- MgHgCd₆S₄Se₄ [Pm]: PET-MAD-S 1.6 (machine-learned potential) energy of formation -0.81 eV/atom
- Hf2ZrPdNiCuAl3 [Pm]: HSE06 hybrid DFT energy of formation -0.66 eV/atom
- MoNiB₂ [Pnma]: HSE06 hybrid DFT (remark: doubtful: it includes the strain energy of another functional's geometry) energy of formation -0.39 eV/atom
- TaNb₃Ru₄ [P4/mmm]: DFT (PBEsol) energy of formation -0.22 eV/atom